DFT results

zinc vanadium oxide (ZnV2O4) (#1) was studied in r²SCAN+U, where its formation energy equals -2.2 eV/atom. Cl1 F1 Pu1 (#187) was studied in r2SCAN, where its splitting between the top valence band and the next same-spin band equals 0.00 eV. sodium cerium vanadium chloride (Na2CeVCl8) (#10) was studied in r²SCAN+U+rVV10, where its V/N equals 25 Å^3/atom. Within r2SCAN, strontium gadolinium oxide (Sr2GdO4) (#55) is found to have an orbital-resolved DOS at EF for Sr 4d (eV⁻¹ per Sr atom) of 0.028, an orbital-resolved DOS at EF for Gd 5d (eV⁻¹ per Gd atom) of 0.010, an orbital-resolved DOS at EF for Gd 4f (eV⁻¹ per Gd atom) of 0.19 and an orbital-resolved DOS at EF for O 2p (eV⁻¹ per O atom) of 0.45. Ca8Al2Si (Immm) was studied in r2SCAN, where its average atomic basin volume of calcium from Bader analysis equals 18.6 Å^3, its average atomic basin volume of aluminum from Bader analysis equals 65.3 Å^3 and its average atomic basin volume of silicon from Bader analysis equals 58.1 Å^3. Ca4PdZn intermetallic (#123) was studied in r2SCAN (remark: metallic, and in good metals electrons carry most of the heat), where its electronic thermal conductivity LσT at 300 K (Wiedemann–Franz) equals 46 W/m·K, its B/G equals 1.75, its longitudinal sound velocity equals 4.06 km/s, its transverse speed of sound equals 2.31 km/s, its Debye sound velocity vD equals 2.57 km/s, its Debye temperature equals 248 K and its theoretical minimum κL equals 0.51 W/m·K. Within r2SCAN, gallium niobium oxide (GaNb3O9) (#26) is found to have a density of 5.21 g/cm^3. Within r2SCAN, LaZnGe (P63/mmc) is found to have an orbital-resolved DOS at EF for La 5d (eV⁻¹ per La atom) of 0.72, an orbital-resolved DOS at EF for La 4f (eV⁻¹ per La atom) of 0.037, an orbital-resolved DOS at EF for Zn 3d (eV⁻¹ per Zn atom) of 0.011, an orbital-resolved DOS at EF for Ge 4s (eV⁻¹ per Ge atom) of 0.006 and an orbital-resolved DOS at EF for Ge 4p (eV⁻¹ per Ge atom) of 0.10. ScFeCoSi2 (I-4m2) was studied in r2SCAN, where its density of electronic states at εF equals 0.43 per eV per atom. La2CoNi2 intermetallic (#12) was studied in r2SCAN, where its formation energy equals -0.1 eV/atom. Within HSE06, rubidium silver chromium chloride (RbAg2CrCl8) (#2) is found to have a computed minimum vertical gap between the valence and conduction bands of 1.42 eV. Within r2SCAN, As1 Eu1 Ge1 Ru2 (#107) is found to have a Vzz(As) of 8.46 ×10²¹ V/m², an As quadrupolar asymmetry parameter ηQ of 0.00, an As quadrupolar coupling constant CQ (absolute value) of 63.6 MHz and a highest NQR transition frequency for As of 31.8 MHz.